Within r²SCAN, an O interstitial defect complexed with a C-on-Si antisite in 4H-SiC (in its lowest form at each charge) (remark: not checked against measurements) is found to have a minimum principal component of the elastic dipole tensor for q = 0 (positive = expansive) of -12.1 eV, a second-largest principal component of the elastic dipole tensor for charge state 0 (positive if the defect expands the lattice) of -6.1 eV and a largest principal value of the elastic dipole tensor in charge state 0 (positive for lattice expansion) of 15.8 eV.
Within HSE06, Al-site Os in AlN (in its lowest form at each charge) (remark: not checked against measurements) is found to have a lowest principal value of the force dipole tensor at defect charge q = +1, Fermi level at the top of the valence band (positive when it dilates the crystal) of 4.1 eV, an intermediate principal value of the force dipole tensor (elastic dipole, positive for dilation of the crystal) in the +1 charge state, E_F at the valence band top of 4.1 eV and a largest principal value of the elastic dipole tensor in charge state +1 with the Fermi level at the VBM (positive for lattice expansion) of 5.6 eV.
Within HSE06, Sr on Hf's site in HfO2 (Pca21) (in its lowest form at each charge) (remark: not checked against measurements) is found to have a lowest principal value of the force dipole tensor at defect charge q = -2, Fermi level at the top of the valence band (positive when it dilates the crystal) of 14.8 eV, an intermediate principal value of the force dipole tensor (elastic dipole, positive for dilation of the crystal) in the -2 charge state, E_F at the valence band top of 21.1 eV and a largest principal value of the elastic dipole tensor in charge state -2 with the Fermi level at the VBM (positive for lattice expansion) of 27.1 eV.
Cu on Ge's site in rutile GeO2 (P42/mnm) (in its lowest form at each charge) was studied in r²SCAN (remark: the supercell may bias an open shell's anisotropy; not checked against measurements), where its lowest principal value of the force dipole tensor at defect charge q = -2, Fermi level at the top of the valence band (positive when it dilates the crystal) equals 5.5 eV, its intermediate principal value of the force dipole tensor (elastic dipole, positive for dilation of the crystal) in the -2 charge state, E_F at the valence band top equals 11.5 eV and its largest principal value of the elastic dipole tensor in charge state -2 with the Fermi level at the VBM (positive for lattice expansion) equals 18.4 eV.